dissociative electron ionisation of an isolated CClBrI molecule giving neutral CClBr, I⁺ and 2 outgoing electrons | B2GP-PLYP-D3(BJ)//ωB97X-D3(BJ) (remark: not checked against measurements) | minimum energy thermochemically required for the reaction at 0 K: 12.03 eV
wurtzite-type GaN with yttrium substituted on 33.3% of the cation sites, (0001) film, +2% epitaxial strain, one Ga32Y16N48 SQS supercell | r2SCAN+rVV10 | mean in-plane Born effective charge of Ga (plane normal to c): 2.75 e | average Born effective charge of Ga along the c axis: 2.78 e | mean in-plane Born effective charge of Y (plane normal to c): 3.15 e | average Born effective charge of Y along the c axis: 3.52 e | mean in-plane Born effective charge of N (plane normal to c): -2.88 e | average Born effective charge of N along the c axis: -3.03 e
gaseous Nb(NH2)2⁺, cation of: diamidoniobium | ωB97M-V//ωB97X-D3(BJ) | 2S+1 (ground state): 3
tausonite (SrTiO3), Si in an interstitial position, atoms exchanged with reservoirs of the pure elements | HSE (remark: a lower state may be missing; not checked against measurements) | energy of defect formation with the Fermi level at the gap centre: -2.11 eV | energetically most favorable charge state, Fermi level halfway between VBM and CBM: 4 e | E_f(q = +4, EF = E_VBM): -8.77 eV
gas-phase exchange reaction of platinum acetylacetonate, Pt(acac)2, with AlH3 yielding PtH(acac) and AlH2(acac), acac: acetylacetonate | r2SCAN-D4//ωB97X-D3(BJ) (remark: not checked against measurements) | H(products) − H(reactants) at 298 K: -83.9 kJ/mol
bare β-Si3N4(0001), band of the antisymmetric C-H stretch of CH2 bonded to C and N (one mode per cell) at the reacting site after the step Hf(NEtMe)4 → Hf(NEtMe)3* + NEtMe*, 1.5 nm² cell | GGA-PBEsol (remark: not checked against measurements; the product may have lower forms) | IR band intensity per simulation cell (electric field along the surface normal): 15 km/mol
reaction GeCl3(NC4H8)(g) + e⁻ → GeCl3(g) + NC4H8⁻(g), ligand: pyrrolidino | ωB97M-V//ωB97X-D3(BJ) (remark: not checked against measurements) | minimum energy thermochemically required for the reaction at 0 K: 2.53 eV
Ar + Zn system (two neutral atoms in free space), lowest-lying state found, central collision (b = 0), energy in the centre-of-mass frame | scalar-relativistic ωB97M-V (remark: not checked against measurements) | minimum interatomic separation R_min in a collision at 1000 eV: 0.508 Å | minimum interatomic separation R_min in a collision at 3000 eV: 0.337 Å
organosilicate glass (SiCOH) with two methyl groups to three Si (modelled as Si27C18O45H54), reaction Si-O + NH3 → Si-NH2 + H-O of one molecule with one Si-O bond, at one 1.63 Å bond picked as typical, with the attacked Si bonded to 3 O and 1 C, and the leaving O to 2 Si at an angle of 148° to the bond | transition-state theory on r2SCAN+rVV10 (remark: not checked against measurements; the glass is a bond-switching model; rough, as the saddle's unstable mode wasn't resolved; no tunnelling or back reaction) | log₁₀ A (pre-exponential factor A in s⁻¹, with zero-point correction, 900 °C): 11.3
O at an interstitial site in amorphous In-Zn oxide (In:Zn = 2:1 at. ratio), at a site where it rests at charge 0 as a peroxide ion, with O bonded to In at 2.22 Å, In at 2.25 Å, and O bonded to In at 2.22 Å, In at 2.31 Å, Zn at 2.40 Å, Fermi level at the conduction band minimum, against ½O2 | HSE (remark: a learned potential made the glass; not checked against measurements, and a related check on crystals missed; a single hole may be bound too weakly; one site in one model) | defect formation energy, q = -1: 0.57 eV
a-HfO2/a-Al2O3 interface with a nearby oxygen vacancy, 1.9 Å into the amorphous HfO2 from interface 1, total charge +2, reaction: H in the O vacancy + H on a nearby anion → the vacancy + H2 | r2SCAN + harmonic transition-state theory (remark: one path at one site in one model; only H's modes are counted; no tunnelling; not checked against measurements) | kinetic isotope effect on the reverse rate constant, kH/kD, at 125 °C: 2.4 | kinetic isotope effect on the reverse rate constant, kH/kD, at 400 °C: 2.1
decomposition of a surface-bound C6 chain to 2 CCC adsorbates on aluminum-terminated Al3Ti(110), chain-C6: a chain of bare carbon atoms | rev-vdW-DF2 (remark: the surface itself rearranges) | C–C separation in the transition state of the bond undergoing scission: 1.97 Å | absolute value of the transition-state imaginary frequency, frozen slab: 353 cm-1 | transition-state net Bader charge of the adsorbate: -5.49 e | change in forward activation energy on including zero-point energy: -0.02 eV
Ni + Au system (two neutral atoms in free space), lowest-lying state found, central collision (b = 0), energy in the centre-of-mass frame | scalar-relativistic Hartree-Fock (remark: not checked against measurements) | minimum interatomic separation R_min in a collision at 1 eV: 2.033 Å | minimum interatomic separation R_min in a collision at 3 eV: 1.896 Å | minimum interatomic separation R_min in a collision at 10 eV: 1.656 Å | minimum interatomic separation R_min in a collision at 30 eV: 1.409 Å | minimum interatomic separation R_min in a collision at 100 eV: 1.121 Å | minimum interatomic separation R_min in a collision at 300 eV: 0.880 Å
an N dangling bond (backed by three Ga) near the interface of Al2O3 on GaN(0001), 1.1 Å into the GaN from interface 2, the N face, (000-1), of GaN against Al2O3, total charge 0, reaction: among the atoms of N• + H2, a step that breaks N-H and forms N-H | RPBE + transition-state theory with a kT/h prefactor (remark: one path at one site in one model; a more direct path may be much lower; not checked against measurements) | log10 of the forward rate constant (s⁻¹) from the ZPE-corrected barrier at 125 °C: 6.2 | log10 of the forward rate constant (s⁻¹) from the ZPE-corrected barrier at 400 °C: 9.2 | zero-point-corrected log10 of the reverse reaction rate in s⁻¹ at 125 °C: 6.2 | zero-point-corrected log10 of the reverse reaction rate in s⁻¹ at 400 °C: 9.2
amorphous oxide with a metal composition of In:Ga:Zn = 4:2:3, Zn atom (bonded to 4 O; 3.52 Å from the defect) at an O vacancy holding two H (charge +2; as one H on metal and a hydroxyl; the missing O was bonded to 1 In, 1 Ga and 2 Zn; nearest metals Ga at 1.8 Å, Zn at 2.1 Å, In at 2.5 Å, Zn at 2.9 Å and Zn at 3.5 Å) | r²SCAN (remark: not checked against measurements; a learned potential made the glass; without the cell's charged background, about 0.2 eV higher per unit of positive charge; with the core hole its sign may differ) | initial-state chemical shift of the Zn 1s binding energy from its mean in the defect-free film: -0.26 eV | initial-state ΔBE(Zn 1s) vs. the same atom without the defect: -0.01 eV
theta-TaN in P-6m2, B migration by the interstitial mechanism, path: the lowest for long-range travel within one plane | GGA-PBEsol (remark: not checked against measurements) | diffusion energy barrier: 0.36 eV